1. MgScRhPt (space group P-42m): MS-B86bl N(E) within ~0.4 eV of EF 0.353 states/eV per atom
2. TaNbMo2 (space group Pmmm), neutral Ta-on-Mo antisite (next to 4 Mo and 4 Nb), 32-atom cell: r2SCAN N(E) within ~0.4 eV of EF 0.730 states/eV per atom
3. Zr4InN3 (space group P6_3/mmc), O on the N site (site 2 of 2), substituted fraction x = 1/18: PBEsol N(E) within ~0.4 eV of EF 0.313 states/eV per atom
4. CoNi5S8 (space group F-43m): PBEsol N(E) within ~0.4 eV of EF 0.570 states/eV per atom